orthorhombic CoSi in Pmmn, no. 59 | hybrid DFT (HSE06) | magnetic moment: 0.4 μB per atom
InSe, sheet | DFT-LDA | electron affinity: 4.5 eV
4H-SiC, P63mc starting geometry (form 1) | DFT (r2SCAN) (remark: doubtful: it includes the strain energy of another functional's geometry) | E_f: -0.4 eV atom⁻¹ [observed: formation enthalpy -66.6 kJ/mol (4H)]
trigonal Cd5HgS2Se4 in P3m1, no. 156, ε_biax = +0.8% in the (0001) plane | DFT (PBE) | calculated Eg^dir: 0.227 eV